Computed values

compound & space group & system & method & DOS within ~0.4 eV of E$_{F}$ [states/eV per atom] \\
\hline
NbVN$_{2}$ & P$\bar{6}$m2 & B$_{\mathrm{N}}$ center (next to 6 V), 1 in 24 & r²SCAN & 0.357 \\